First-principles data

We ran rVV10 on monoclinic Mo3TeS2Se3 (space group Cm) and found that its ΔHf is -0.6 eV per atom.